Task: estimate the r2SCAN with spin–orbit coupling result for electron transport in KTe2Y (R-3m).
Answer: Seebeck coefficient at 900 K (doping 1e+18 per cm³) -684 μV/K, Seebeck coefficient at 900 K (doping 1e+19 per cm³) -487 μV/K, Seebeck coefficient at 900 K (doping 1e+20 per cm³) -292 μV/K and Seebeck coefficient at 900 K (doping 1e+21 per cm³) -122 μV/K